DFT results

With r2SCAN+rVV10, we obtain for the band of the antisymmetric Ge-H stretch of GeH3 bonded to Ge (mixed with the antisymmetric Ge-H stretch of GeH3 bonded to Si; 2 modes per cell) at the reacting site after the step Ge2H6(g) → GeH3* + GeH3* (at neighbouring atoms of two dimers in one row (bare Si and bare Ge)) on otherwise H-covered Si(001)-2×1 (2.4 nm² cell) (remark: not checked against measurements; this method's intensities are noisy on Si and Ge, and weak ones by twofold or more; the product may have lower forms) an out-of-plane IR intensity per cell of 24 km/mol.